{"compound": "ScTi4N6(132) slab", "space_group": "Cmcm", "method": "r2SCAN", "workfunction [eV]": 2.66}
{"compound": "Co2SbSe(11-23) slab", "space_group": "P-6m2", "method": "r²SCAN+rVV10", "workfunction [eV]": 4.71}
{"compound": "Ra12CaAu7(4-1-32) slab", "space_group": "R-3", "method": "r2SCAN", "workfunction [eV]": 2.36}
{"compound": "MgZr8", "space_group": "Cmcm", "system": "(331) surface", "method": "r2SCAN", "workfunction [eV]": 3.73}